Computed values

Within r²SCAN+rVV10, the reaction O-H* + Si2H6 → O-SiH3* + SiH4 (first ligand exchange) on amorphous InGaZnO4 with 6.9 OH per nm² (1.16 nm² cell) (remark: one patch of a glass that a learned potential made) is found to have a TS bond length of the new H-Si bond of 2.33 Å, a TS bond length of the new Si-O bond of 1.72 Å, a TS bond length of the scissile O-H bond of 1.02 Å and a Si-Si distance at the transition state (a bond that the reaction breaks) of 3.07 Å.